Simulation summary

Formula & Symmetry & Case & Functional & Remark & Result \\
\hline
LiMnTe₂ & P4/mmm, tetragonal & - & DFT (r2SCAN) & - & density ρ 5.59 g cm⁻³; E_compound − E_competing phases 117 meV/atom; cohesive energy (E_coh) 2.97 eV atom⁻¹; electronic density of states at the Fermi level N(EF) 0.38 per eV per atom \\
LiSrH2F & P4/mmm & - & DFT (r2SCAN) & - & cell volume per atom 11.0 Å³ per atom \\
BiCuO3 & R3c & - & DFT (r2SCAN) & - & cell volume per atom 11.7 Å³ per atom \\
RbPd5TlTe2 & P4/mmm & - & DFT (r2SCAN) & - & net spin moment 0.00 μ_B/atom \\
NaNdTi₂O₆ & Pmc2₁, orthorhombic & - & DFT (r2SCAN) & - & E_form -3.32 eV atom⁻¹ \\
RbLuF₄ & Pmma, orthorhombic & - & DFT (r2SCAN) & - & E_form -3.92 eV atom⁻¹ \\
LiOH & P4/nmm, tetragonal & - & hybrid DFT (HSE06) & - & theoretical Eg^dir 6.15 eV \\
LiBaIn4 & Pmma & - & r2SCAN, for the best-conducting or the mean polarisation & - & lowest plasmon resonance energy (max-conductivity or avg. polarization) 10.46 eV \\
K₂NbO₃(OH) & P1, triclinic & - & DD-r2SCANH with spin-orbit coupling & - & theoretical bandgap energy 4.59 eV \\
YNbCo₄B₄ & P4/mmm, tetragonal & - & DFT (r2SCAN) & - & E_form -0.47 eV atom⁻¹ \\
LaY & Fd3̄m, cubic & - & DFT (r2SCAN) & - & net spin moment 0.00 μ_B/atom \\
Zr₂Te₃ & P3m1, trigonal & - & r2SCAN+D4 & - & E_form -1.00 eV atom⁻¹ \\
As2TeI & R-3m & - & rev-vdW-DF2 & - & density ρ 5.80 g cm⁻³; E_compound − E_competing phases 35 meV/atom; electronic density of states at the Fermi level N(EF) 0.07 per eV per atom \\
Na₂SiO₃ & Cmc2₁, orthorhombic & - & r2SCAN+rVV10 & - & theoretical Eg^dir 4.91 eV \\
NiPdTe₂ & R3m, rhombohedral & - & DFT (r2SCAN) & - & net spin moment 0.00 μ_B/atom \\
Ti₂AgH₂ & I4/mmm, tetragonal & - & DFT-PBE & - & net spin moment 0.00 μ_B/atom \\
LuYCu₂S₄ & P3m1, trigonal & - & hybrid DFT (HSE06) & - & theoretical Eg^dir 3.06 eV \\
KTaSiO₅ & Cm, monoclinic & - & PBE0 & - & theoretical bandgap energy 5.43 eV \\
ordered Rb₀.₇₅Na₀.₂₅Ge & Cc, monoclinic & - & hybrid DFT (HSE06) & - & theoretical Eg^dir 1.62 eV \\
monocelsian (BaAl₂Si₂O₈) & - & - & DFT (r2SCAN) & without LO-TO splitting & highest Γ-point phonon frequency 1103 cm⁻¹ \\
Nb₅B₈F₂ & P3̄m1, trigonal & - & DFT (r2SCAN) & - & E_form -1.10 eV atom⁻¹ \\
In₂SnI₄ & Pbam, orthorhombic & - & r2SCAN+rVV10 & - & net spin moment 0.00 μ_B/atom \\
NaSnAs & P6₃mc, hexagonal & - & r2SCAN+rVV10 & - & εs 14.6 \\
V₃CP & Cmcm, orthorhombic & species: O2 & DFT (r2SCAN) & - & exothermicity of the O₂ uptake reaction 7.99 eV per molecule; O₂ uptake by weight in the first reaction step 2.0 % \\